First-principles data

Task: estimate the r2SCAN result for ScMgNi5 (R-3m).
Answer: formation energy -0.31 eV/atom

Q: What does r2SCAN give for GdIrO$_3$ (Imma)?
A: The formation energy is -2.15 eV/atom.

Task: estimate the PBEsol result for TiCr$_2$Ga (Fm$\bar{3}$m).
Answer: formation energy 0.00 eV/atom

Task: estimate the r2SCAN result for YCo$_3$Si (I4mm).
Answer: formation energy -0.35 eV/atom

Task: estimate the r2SCAN result for BaIn2ZrSe6 (C2/m).
Answer: formation energy -1.27 eV/atom

Task: estimate the r2SCAN+rVV10 result for Cu$_2$HfO$_3$ (P2$_1$/c).
Answer: formation energy -2.12 eV/atom

Q: What does HSE06 give for NaLa$_2$Cu$_3$O$_6$ (P4/mmm)?
A: The formation energy is -1.89 eV/atom.

Task: estimate the HSE06 result for NdRu2O5 (Pnma).
Answer: formation energy -1.82 eV/atom

Task: estimate the r2SCAN result for LiCo$_2$Rh (F$\bar{4}$3m).
Answer: formation energy 0.01 eV/atom

Task: estimate the r2SCAN result for SrSnC (Cmce).
Answer: formation energy -0.47 eV/atom

Q: What does r2SCAN give for K$_2$Ba(O$_2$)$_2$ (I4/mmm)?
A: The formation energy is -0.41 eV/atom.

Task: estimate the r2SCAN result for Sr$_2$YBiSe$_5$ (Cmc2$_1$).
Answer: formation energy -1.76 eV/atom

Task: estimate the PBEsol result for MnNb$_6$O$_4$ (P4/mmm).
Answer: formation energy -1.46 eV/atom

Q: What does r2SCAN give for La$_2$AlN$_3$ (Pnma)?
A: The formation energy is -1.51 eV/atom.

Task: estimate the r2SCAN result for CaSc$_5$V$_3$ (P4/nmm).
Answer: formation energy 0.11 eV/atom

Task: estimate the r2SCAN result for La$_4$NiTi$_2$N$_7$ (P4$_2$/mmc).
Answer: formation energy -1.53 eV/atom